First-principles data

Task: estimate the r2SCAN+rVV10 result for CsBi5Fe6O17 (C2).
Answer: calculated density 6.28 g cm⁻³, ΔE vs. competing phases 143 meV/atom and crystal binding energy relative to isolated atoms 4.59 eV atom⁻¹

Q: What does HSE06 give for Si₃PF (Cmc2₁)?
A: The calculated min. direct gap is 1.63 eV.

Q: What does r2SCAN give for MnGeO4 (P42/m)?
A: The highest magnetic moment on any atom is 2.43 μ_B, the magnetic polarization J is 0.00 T and the energy by which FM order is favored over the best competing order is -32 meV per magnetic atom.

Task: estimate the PBEsol+DMFT at 600 K with a fixed double counting result for Mn₃Al₄Si₂ (C2).
Answer: magnetic-ion contribution to the states at the poorer edge of the DMFT gap (0 if there is no gap or a wide band sets it) 0.00 %

Q: What does r2SCAN give for NaZnAs (Pnma)?
A: The rigidity modulus is 32 GPa and the E-modulus is 80 GPa.

Task: estimate the r2SCAN+rVV10 result for Ga3S7 (P-1).
Answer: V/N 22.4 Å^3/atom

Task: estimate the r2SCAN+rVV10 result for SrMg₂O₃ (Immm).
Answer: formation energy per atom -2.96 eV atom⁻¹

Task: estimate the r2SCAN result for SrMn₂Co₂Ga₂Ge₂ (P4mm).
Answer: highest magnetic moment on any atom 3.60 μ_B, magnetic polarization J 0.00 T, magnitude of the spin polarisation of the Fermi-level density of states 0.00 % and energy by which FM order is favored over the best competing order -39 meV per magnetic atom

Task: estimate the r2SCAN result for Zr2RuO6 (I4/mmm).
Answer: formation energy per atom -2.69 eV atom⁻¹

Task: estimate the r2SCAN+U+rVV10 result for Li₂CrSi₄O₁₀ (P1̄).
Answer: formation energy per atom -2.80 eV atom⁻¹

Task: estimate the r2SCAN result for Nb₃Mn₃ZnGeSi (P6̄).
Answer: calculated density 7.39 g cm⁻³, ΔE vs. competing phases 42 meV/atom, crystal binding energy relative to isolated atoms 4.71 eV atom⁻¹ and DOS at the Fermi level 0.36 per eV per atom

Task: estimate the r2SCAN result for Fe₂Ru₃Ga (P4/mmm).
Answer: calculated density 10.18 g cm⁻³, ΔE vs. competing phases 49 meV/atom, crystal binding energy relative to isolated atoms 5.28 eV atom⁻¹ and DOS at the Fermi level 0.75 per eV per atom